DFT results

We ran r2SCAN meta-GGA on Mg6RhAu3 intermetallic (P21/m) and found that its density of states at the Fermi level is 0.28 per eV per atom.
When Rh2Ge (Fm-3m) is calculated with r2SCAN meta-GGA, the density of states at the Fermi level is 0.59 per eV per atom.
When Ag3SeF2 (Immm) is calculated with r2SCAN meta-GGA, the density of states at the Fermi level is 0.24 per eV per atom.
When silver sulfide (AgS4) (C2/m) is calculated with r²SCAN+rVV10, the density of states at the Fermi level is 0.19 per eV per atom.
When ScCu6Al (Pm-3) is calculated with r2SCAN meta-GGA, the density of states at the Fermi level is 0.21 per eV per atom.
When Mg2AgSn intermetallic (P4/mmm) is calculated with r2SCAN meta-GGA, the density of states at the Fermi level is 0.33 per eV per atom.
When Co5Ni intermetallic (P-62m) is calculated with r2SCAN meta-GGA, the density of states at the Fermi level is 0.84 per eV per atom.
When Zr6NbIr5 intermetallic (Cmmm) is calculated with r2SCAN meta-GGA, the density of states at the Fermi level is 0.50 per eV per atom.